Computed values

As2OSeS (P1), -1.6% biaxial strain in the (010) plane; r2SCAN+D3(BJ); d_max from As to its first coordination shell 2.508 angstrom; ε_zz (z normal to the (010) plane) 0.579 %
NaLi2Au3C6 (R32); DFT-LDA; conduction-band effective mass 0.21 m_0
RhClI2 (C2/m, #12); optB88-vdW; conduction-band effective mass 1.09 m_0
Fr2Tl2I3Br (Pm, #6), +1% uniaxial strain along [001]; mTASK; calculated E_gap 5.48 eV
YGaO3 (R3c, #161); r2SCAN meta-GGA; compression modulus 153 GPa
iridium monoboride (Pnma, #62); HSE06 hybrid DFT (remark: doubtful: it includes the strain energy of another functional's geometry); ΔE_f -0.33 eV atom⁻¹
ZrTiGeS6 (P3m1); HSE06 hybrid DFT; calculated smallest valence-to-conduction band gap at the same k-point 1.409 eV
InAl3AsSb3 (P3m1, #156); GGA-PBEsol; ΔE_f -0.13 eV atom⁻¹
B20 nickel monosilicide (P213, #198), -3% biaxial strain in the (001) plane; GGA-PBEsol; near-Fermi-level density of states (DOS, window half-width ≈ 0.2 eV) 0.280 states/eV per atom; strain energy per atom 9.177 meV per atom; mean biaxial stress (tension positive) -4.097 GPa
HfTiN2 (Pmma, #51); r2SCAN meta-GGA; near-Fermi-level density of states (DOS, window half-width ≈ 0.2 eV) 0.329 states/eV per atom
CrPt2 (Immm); DFT-LDA (remark: not the ground state; doubtful); calculated E_gap 0.00 eV
Hg3ZnSeTe3 (Pmm2, #25), +0.8% biaxial strain in the (001) plane; GGA-PBEsol; cell volume per atom 31.5 Å^3/atom